At the DFT (r2SCAN) level, AgCuZrS3 (Pnma) shows a closest Cu–S contact distance of 2.29 Å, a closest Ag–S contact distance of 2.46 Å and a closest Zr–S contact distance of 2.51 Å.